DFT results

| Compound | Symmetry | Case | Theory | Remark | Result |
|---|---|---|---|---|---|
| trigonal Au₂BaCaZn₂ | P3̄m1, no. 164 | - | optB88-vdW | - | ΔEf -0.64 eV/atom |
| orthorhombic Au₄BiIn₂Sb | Fmmm, no. 69 | - | HSE06 | doubtful: it relaxed to a cell whose proportions differ from the given one's by over 8% | V/N 23.7 Å^3/atom |
| trigonal BaGd₂O₃ | P3̄m1, no. 164 | - | PBEsol | not the ground state | ΔEf -2.87 eV/atom |
| cubic CaF₆Sn | Fm3̄m, no. 225 | - | PBEsol+D3(BJ)-ATM | - | V/N 18.5 Å^3/atom |
| hexagonal CCsFO₃Pb | P6̄m2, no. 187 | - | r²SCAN | - | ΔEf -1.96 eV/atom |
| In7Sb2 | P-31m | - | HSE12s | without LO-TO splitting | top zone-centre optical mode 98 cm^-1 |
| GaB2P3 | P3m1 | +0.8% biaxial strain in the (0001) plane | r²SCANh | - | calculated direct band gap 2.032 eV; ΔE vs. the undeformed cell 1.652 meV/atom; mean in-plane normal stress in the tension-positive convention 2.409 GPa |
| rhombohedral perovskite potassium metaniobate | - | ε_biax = +2% in the (112̄0) plane | HSE06 | - | calculated band gap 3.78 eV |
| rhombohedral SeTeY₂ | R3m, no. 160 | - | PBEsol | - | V/N 25.5 Å^3/atom |
| Pb4STe3 | C2/m | -1.5% uniaxial strain along [010] | MACE-MPA-0 (machine-learned potential) | - | V/N 33.1 Å^3/atom |
| trigonal C₃HfNbTa | P3m1, no. 156 | ε_biax = -1.2% in the (112̄0) plane | r²SCAN | - | V/N 11.4 Å^3/atom |
| monoclinic RhV | P2/m, no. 10 | ε_biax = +2% in the (001) plane | r²SCAN | - | wavenumber of the lowest-lying optical phonon at the Brillouin zone centre (negative if imaginary) 116.9 cm^-1 |
| CsK2ScP2O8 | P-3m1 | - | HSE12 | - | calculated band gap 6.82 eV |
| tetragonal Ag₂BO₄Sc | I4̄, no. 82 | - | DD-r²SCANH+SOC | - | calculated direct band gap 3.614 eV |
| tetragonal MnPb₂ | I4/mcm, no. 140 | - | r²SCAN | - | V/N 24.8 Å^3/atom |
| CaPd2Zn2 | I4/mmm | - | PBEsol | - | bulk resistivity × MFP, c direction 17.42 10⁻¹⁶ Ω m² |